Computed values

beta-MoB, (100) plane strained biaxially by +0.5%
functional: rSCAN
calculated E_gap: 0.00 eV
expt.: unstrained MoB (β, Cmcm): band gap 0 eV (metallic, no gap)

CO₂ in No. 136
functional: rVV10
bulk elastic modulus: 10 GPa
expt.: CO2 (I, Pa-3): bulk modulus 6.1 GPa

MgY₂GaO in No. 123
functional: HSE06
calculated E_gap: 0.00 eV

Cu₃AsTe₄ in No. 121, [110]–[001] shear strain: +4.5%
functional: HSE06
calculated E_gap: 0.00 eV

LaAu in No. 62
functional: PET-OMat-S (machine-learned potential)
bulk elastic modulus: 63 GPa

GePtS3Se in Pm
functional: r2SCAN+rVV10
ρ_calc: 6.077 g/cm3
average nearest-neighbor distance: 2.392 Å
a-axis length: 5.654 Å
lattice constant b: 3.523 Å
lattice parameter c: 6.076 Å
interaxial angle β in the conventional cell: 91.00 deg

Ti₂ZnN MAX phase, (0001) plane strained biaxially by +1%
functional: r2SCAN
volume: 13.2 Å³/atom

PdAl2 in Fm-3m, -1.5% biaxial strain in the (110) plane
functional: SevenNet-l3i5 (machine-learned potential)
volume: 17.3 Å³/atom

Fe₃CoNi₄ in No. 12
functional: MACE-MPA-0 (machine-learned potential)
volume: 11.3 Å³/atom

HfTi₄MoSi₄ in No. 83
functional: r2SCAN
calculated E_gap: 0.00 eV

MgCoCuZn in No. 47
functional: LDA
density of electronic states g(E) within roughly 0.2 eV on either side of the Fermi level: 0.523 states/eV per atom
average electron speed at the Fermi level: 3.512 10⁵ m/s

PbFBr, sheet
functional: LDA
calculated smallest direct gap: 3.453 eV

Nb₄Zn₃ in No. 191
functional: LDA
ΔEf: -0.16 eV/atom

BaBe₂ZnB₂O₆F₂ in No. 147, at p = 2 GPa
functional: PBE0
calculated E_gap: 8.04 eV

Ba₅Ga₅Sn in No. 187
functional: SG4
density of electronic states g(E) within roughly 0.4 eV on either side of the Fermi level: 0.432 states/eV per atom

Mo₅Cr₃ in No. 65
functional: MACE-MPA-0 (machine-learned potential)
remark: without LO-TO splitting
highest-frequency Γ mode without LO–TO splitting: 257 cm⁻¹

Mg₃Hg₂Se₅ in No. 119, (001) plane strained biaxially by +0.75%
functional: LDA
calculated smallest direct gap: 0.656 eV

SrZn5Te6 in C2/m
functional: PET-MAD-S 1.6 (machine-learned potential)
ΔEf: -0.52 eV/atom

Au2CuAlTe4 in Aem2, at 1 GPa
functional: r2SCAN
longest Cu bond length in the first coordination shell: 2.545 Å
ΔV/V0: -1.631 %

Cu3ClI2 in Imm2
functional: LDA
calculated smallest direct gap: 0.816 eV

Rb₃TaSeTe₃ in No. 160
functional: PET-OMat-S (machine-learned potential)
elastic tensor component C44: 6.70 GPa
ν_VRH: 0.319
polycrystalline longitudinal sound velocity: 1.979 km/s
transverse sound velocity vt of the polycrystalline aggregate: 1.020 km/s
Debye temperature (elastic): 96.39 K

Sr2CoZnO2S2 in P3m1
functional: PBEsol
volume: 18.2 Å³/atom

Ca₂Ir₂Al₇Cd in No. 10, same cell size and shape as Ba₂Ir₂Al₇Cd
functional: r2SCAN
calculated E_gap: 0.00 eV

BaCaSnBiO6 in F-43m, at 6 GPa
functional: HSE06
density of electronic states g(E) within roughly 0.2 eV on either side of the Fermi level: 0.092 states/eV per atom